First-principles data

formula  case  theory  remark  A_iso(¹¹⁵In) [MHz]  ¹¹⁵In hyperfine coupling tensor principal component (smallest in magnitude) [MHz]  principal value of A(¹¹⁵In) with the second-largest magnitude [MHz]  principal hyperfine parameter A_ii of ¹¹⁵In (largest in magnitude) [MHz]
amorphous InGaZnO4 (cooled at 3 K/ps)  In atom (neighbours O at 2.06, 2.11, 2.13, 2.20, 2.26 and 2.39 Å; nearest metal In at 3.07 Å; 5.12 Å from the defect) at an O vacancy (charge +1; the missing O was bonded to 1 In, 1 Ga and 2 Zn; nearest metals Ga at 1.8 Å, Zn at 2.1 Å, Zn at 2.5 Å, In at 2.6 Å and Ga at 3.5 Å)  LAK on r2SCAN geometries  not checked against measurements; a learned potential made the glass; it may ionize in a larger cell; the isotropic part lacks core polarization; this form is never the stable one in HSE06  82.0  80.0  80.0  87.0